Mg3Ta2NbN6 in C2/m was studied in DFT (r2SCAN), where its density equals 8.142 g/cm³, its mean distance to the nearest neighbour equals 2.163 Å, its lattice constant a equals 5.282 Å, its lattice constant b equals 9.147 Å, its lattice constant c equals 5.457 Å and its β of the conventional cell equals 108.8 °. ZrWFe2 in P4/mmm was studied in DFT (r2SCAN), where its density equals 10.78 g/cm³, its mean distance to the nearest neighbour equals 2.638 Å, its lattice constant a equals 3.057 Å, its lattice constant c equals 6.377 Å and its mean distance from the W site to its 8 nearest neighbours equals 2.587 Å. SrAgPt2Sn in I-4m2 was studied in DFT (r2SCAN), where its density equals 10.55 g/cm³, its mean distance to the nearest neighbour equals 2.793 Å, its lattice constant a equals 4.304 Å, its lattice constant c equals 11.97 Å and its mean distance from the Ag site to its 4 nearest neighbours equals 2.743 Å. Within r2SCAN+rVV10, K2MoBr6 in R-3 is found to have a density of 3.992 g/cm³, a mean distance to the nearest neighbour of 2.722 Å, a lattice constant a of 7.319 Å, a lattice constant c of 17.58 Å and a mean distance from the K site to its 6 nearest neighbours of 3.490 Å. CdHgBe4S6 in P3m1 was studied in hybrid DFT (HSE06), where its density equals 4.244 g/cm³, its mean distance to the nearest neighbour equals 2.184 Å, its lattice constant a equals 3.625 Å, its lattice constant c equals 18.61 Å and its mean distance from the Be site to its 4 nearest neighbours equals 2.170 Å. Within DFT (r2SCAN), Ba4HfSnO8 in Cmmm is found to have a density of 7.006 g/cm³, a mean distance to the nearest neighbour of 2.240 Å, a lattice constant a of 5.866 Å, a lattice constant b of 13.43 Å, a lattice constant c of 5.865 Å and a mean distance from Sn to its 6 nearest neighbours of 2.082 Å. Within DFT (r2SCAN), TaVN2 in Pmn21 is found to have a density of 9.089 g/cm³, a mean distance to the nearest neighbour of 1.925 Å, a lattice constant a of 3.084 Å, a lattice constant b of 5.566 Å, a lattice constant c of 5.533 Å and a mean distance from the V site to its 4 nearest neighbours of 1.967 Å. Ti3Zn6SiGe2 in C2/m was studied in DFT (r2SCAN), where its density equals 6.791 g/cm³, its mean distance to the nearest neighbour equals 2.671 Å, its lattice constant a equals 9.656 Å, its lattice constant b equals 5.367 Å, its lattice constant c equals 6.702 Å and its β of the conventional cell equals 92.81 °. Within DFT (r2SCAN), V6WSi in Pm-3 is found to have a density of 7.978 g/cm³, a mean distance to the nearest neighbour of 2.440 Å, a lattice constant a of 4.758 Å and a mean distance from the Si site to its 12 nearest neighbours of 2.657 Å. Hf4ZnAlO2 in P-6m2 was studied in DFT (r2SCAN), where its density equals 11.33 g/cm³, its mean distance to the nearest neighbour equals 2.448 Å, its lattice constant a equals 3.082 Å, its lattice constant c equals 14.93 Å and its mean distance from the O site to its 6 nearest neighbours equals 2.304 Å. Ba3W2N6 in I4/mmm was studied in DFT (PBEsol), where its density equals 8.024 g/cm³, its mean distance to the nearest neighbour equals 2.167 Å, its lattice constant a equals 3.998 Å, its lattice constant c equals 22.36 Å and its mean distance from the Ba site to its first shell of neighbours equals 2.816 Å. Within DFT (r2SCAN), MoAgNi2 in I-4m2 is found to have a density of 10.10 g/cm³, a mean distance to the nearest neighbour of 2.569 Å, a lattice constant a of 3.633 Å, a lattice constant c of 8.001 Å and a mean distance from the Ag site to its 12 nearest neighbours of 2.658 Å. Zr6Ti4ZnAg in I4/mmm was studied in DFT (r2SCAN), where its density equals 6.306 g/cm³, its mean distance to the nearest neighbour equals 3.016 Å, its lattice constant a equals 4.359 Å, its lattice constant c equals 25.27 Å and its mean distance from the Zn site to its 12 nearest neighbours equals 3.038 Å. ordered Mg0.5Zn0.5Te in P-4m2 (1/1 SL) was studied in DFT (r2SCAN), where its density equals 4.596 g/cm³, its mean distance to the nearest neighbour equals 2.699 Å, its lattice constant a equals 4.432 Å, its lattice constant c equals 6.343 Å, its mean distance from Zn to its 4 nearest neighbours equals 2.671 Å and its mean distance from Mg to its 4 nearest neighbours equals 2.781 Å. Ti6CSb2 in P-62m was studied in DFT (r2SCAN), where its density equals 6.200 g/cm³, its mean distance to the nearest neighbour equals 2.510 Å, its lattice constant a equals 6.984 Å, its lattice constant c equals 3.441 Å and its mean distance from the C site to its 9 nearest neighbours equals 2.404 Å. Zr2PdPt3Al2 in P3m1 was studied in DFT (r2SCAN), where its density equals 11.24 g/cm³, its mean distance to the nearest neighbour equals 2.640 Å, its lattice constant a equals 4.274 Å, its lattice constant c equals 8.667 Å and its mean distance from the Pt site to its 11 nearest neighbours equals 2.790 Å. Ca3MgC4N8 in R-3m was studied in DFT (r2SCAN), where its density equals 2.336 g/cm³, its mean distance to the nearest neighbour equals 1.513 Å, its lattice constant a equals 7.172 Å, its lattice constant c equals 14.59 Å, its mean distance from Mg to its 6 nearest neighbours equals 2.267 Å and its mean distance from Ca to its 6 nearest neighbours equals 2.444 Å. YSc2In3TeS5 in Cm was studied in DFT (r2SCAN), where its density equals 4.165 g/cm³, its mean distance to the nearest neighbour equals 2.698 Å, its lattice constant a equals 6.661 Å, its lattice constant b equals 11.68 Å, its lattice constant c equals 8.936 Å and its β of the conventional cell equals 111.5 °. Within DFT (r2SCAN), BaCaLa2Au in P4/mmm is found to have a density of 5.122 g/cm³, a mean distance to the nearest neighbour of 3.224 Å, a lattice constant a of 5.964 Å, a lattice constant c of 5.944 Å and a mean distance from the Au site to its 6 nearest neighbours of 2.979 Å. Hf2W3VC6 in P3m1 was studied in DFT (r2SCAN), where its density equals 13.28 g/cm³, its mean distance to the nearest neighbour equals 2.182 Å, its lattice constant a equals 3.124 Å, its lattice constant c equals 15.26 Å and its mean distance from the W site to its 6 nearest neighbours equals 2.192 Å. Pt3STeSe4 in P1 was studied in r2SCAN+D3(BJ), where its density equals 9.217 g/cm³, its mean distance to the nearest neighbour equals 2.491 Å, its lattice constant a equals 6.425 Å, its lattice constant b equals 6.428 Å, its lattice constant c equals 6.452 Å and its mean distance from Se to its 3 nearest neighbours equals 2.521 Å. Rb2SnCl6 in R-3 was studied in DFT (PBEsol), where its density equals 3.235 g/cm³, its mean distance to the nearest neighbour equals 2.687 Å, its lattice constant a equals 7.146 Å, its lattice constant c equals 17.49 Å and its mean distance from the Sn site to its 6 nearest neighbours equals 2.446 Å. FrScS2 in P63/mmc was studied in DFT (r2SCAN), where its density equals 5.158 g/cm³, its mean distance to the nearest neighbour equals 2.854 Å, its lattice constant a equals 3.906 Å, its lattice constant c equals 16.18 Å and its mean distance from the S site to its 3 nearest neighbours equals 2.639 Å. Within DFT (r2SCAN), Cd2Cu5O7 in R3m is found to have a density of 6.271 g/cm³, a mean distance to the nearest neighbour of 1.979 Å, a lattice constant a of 3.259 Å, a lattice constant c of 56.54 Å and a mean distance from the Cu site to its 4 nearest neighbours of 1.953 Å.